According to vdW-DF-cx, a BaZrPI(11-20) slab (No. 160) (d<sub>slab</sub> = 8.1 Å) has a density of states within about 0.2 eV of the Fermi energy of 0.639 states/eV per atom.

According to AM05, hexagonal close-packed Al has a density of states within about 0.2 eV of the Fermi energy of 0.410 states/eV per atom and an average band velocity magnitude at E<sub>F</sub> of 14.94 10⁵ m/s.

According to vdW-DF-cx, an AgCrSeTe(11-20) slab (No. 160) (d<sub>slab</sub> = 8.6 Å) has a density of states within about 0.2 eV of the Fermi energy of 0.445 states/eV per atom, a spin polarization near the Fermi level of 99.46 % and a highest spin moment of any atom of 3.160 μ_B.

At the PBE+D3(BJ) level, alpha-TiCl3 (R-3) shows a density of states within about 0.2 eV of the Fermi energy of 0.666 states/eV per atom, a spin polarization near the Fermi level of 99.98 % and a highest spin moment of any atom of 0.757 μ_B.

At the DFT (PBE) level, SnSi<sub>2</sub>Ge<sub>3</sub> (No. 156) (remark: doubtful) shows a density of states within about 0.2 eV of the Fermi energy of 0.045 states/eV per atom.

At the DFT (PBE) level, a VWSi<sub>4</sub>(010) slab (No. 65) (d<sub>slab</sub> = 7.8 Å) shows a density of states within about 0.2 eV of the Fermi energy of 0.632 states/eV per atom.

At the r2SCAN meta-GGA level, orthorhombic PtSi (No. 62) shows a density of states within about 0.2 eV of the Fermi energy of 0.213 states/eV per atom.

According to WC, the (001) surface of TiIrSi2 (P21/m) (12.0 Å film) has a density of states within about 0.2 eV of the Fermi energy of 0.560 states/eV per atom.